First-principles data

transition-state theory on optB88-vdW//r2SCAN+rVV10 gives the reaction O-[C4H12NSi]* + MoO2Br2 → O-MoOBr2(O[C4H12NSi])* at a full inhibitor layer of bis(dimethylamino)dimethylsilane (bound by SiMe2(NMe2)2 + H* → SiC4H12N* + C2H7N; 2.1 per nm²) on a-SiO2 (4.1 OH/nm²) (A = 1.45 nm², P = 10 Pa) (remark: not checked against measurements; one patch of a glass that a learned potential made; the slab has a lower form; with estimated vibrations) a log10 of the rate constant of the reaction from the adsorbed state in s⁻¹ (400 °C) of -0.1.